r2SCAN+rVV10 gives the reaction H2O(g) → OH* + H* (dissociative adsorption) at facing atoms of two dimer rows (bare Si and bare Si) on (2×1) reconstruction of clean Si(001) (2.36 nm² cell) a saddle-point distance R(O···Si) of the bond formed in the reaction of 1.84 Å, a saddle-point distance R(H···Si) of the bond formed in the reaction of 1.92 Å, a TS bond length of the scissile O-H bond of 1.32 Å and a TS imaginary frequency (lower bound) of 1388 1/cm.